{"compound": "InF3 (01-12)", "system": "ligand transfer F* + SiCl4 → Cl* + SiFCl3, which hands Cl to a top In atom (originally bonded to 6 F; already with 2 Cl in place of as many F), cell area 1.17 nm²", "method": "r²SCAN+rVV10", "remark": "the saddle covers only a later part of the step", "r(Cl-In) at the TS, bond formed [Å]": 2.71, "r(Si-F) at the TS, bond formed [Å]": 1.63, "interatomic Si-Cl distance in the activated complex (bond cleaved by the reaction) [Å]": 2.65, "lower bound on the imaginary frequency of the transition state [cm-1]": 139}